Computed values

With r²SCAN, we obtain for IrRuO₄ (space group #65) a crystal density of 9.39 g/cc, a formation energy with respect to competing phases of -4 meV per atom, an E_coh per atom of 5.21 eV per atom and a D(EF) of 0.35 per eV per atom.
With PBEsol, we obtain for InTa₅Zr₂ (space group #123) a logarithmically averaged phonon energy ħω_log of 11.7 meV, a defect-free London length λL of 54 nm, a clean-limit coherence length of 31 nm, a superconducting gap anisotropy on the Fermi surface of 37 % and a λep⟨(ħω)²⟩ of 190 meV².
Calculations on tetragonal yttrium dicarbide (space group #139) with r²SCAN+rVV10 yield a formation energy of -0.38 eV per atom. Experimentally, it has a formation enthalpy of -113 kJ/mol (tetragonal, 298 K).
Calculations on NiFeLi₂H₆ (space group #225) with r²SCAN yield a formation energy of -0.14 eV per atom.
Calculations on SnPb₂Sr₆Se₉ (space group #8) with HSE06 yield a calculated band gap with SOC of 2.00 eV.
Calculations on Cs4AgSnBi2 (space group Pma2) with r²SCAN+rVV10 yield a magnetic moment per atom of 0.00 μB per atom.
Calculations on Al₁₁La₃ (space group #71) with r²SCAN+rVV10 yield a volume per atom of 20.8 Å³ per atom.
With r²SCAN, we obtain for Ru₂MgLu₃ (space group #123) a formation energy of -0.42 eV per atom.
With r²SCAN, we obtain for HfTcSb (space group I4/mmm) a formation energy of -0.48 eV per atom.
With r²SCAN, we obtain for BiGaNi₂Hf₂ (space group #115) (no spin) a volume per atom of 18.2 Å³ per atom.
With r²SCAN, we obtain for Sn₂PdNa₂ (space group #141) a volume per atom of 23.0 Å³ per atom.
Calculations on ordered Cs₀.₅Na₀.₅HS (space group #87) with HSE06 yield a calculated energy gap of 4.40 eV.
With r²SCAN, we obtain for V2O5 (space group P4/n) a crystal density of 3.41 g/cc, a formation energy with respect to competing phases of -67 meV per atom and an E_coh per atom of 5.84 eV per atom. Measurements on V2O5 (Pmmn) find a density of 3.357 g/cm³ and a cohesive energy of 5.6292 eV per atom (0 K).
With PBEsol, we obtain for Mg₁₇Sr₂ (space group #166) (wavelength: 350, thickness: 10) a lowest of the three principal plasma energies of 3.88 eV, an ωp,mid/ωp,max (principal values) of 0.92, a reflectance R at λ = 350 nm of 83 %, a localized surface plasmon resonance quality factor −ε1/ε2 at 350 nm of 3.33, a CIE L* of 94 and an a* (+ red, − green) of 0.00.
With HSE06, we obtain for Sn₃Se₂S₄ (space group #164) a calculated energy gap of 0.90 eV.
Calculations on HfLaNS₂ (space group #62) with HSE06 yield a calculated minimum direct energy gap of 1.56 eV.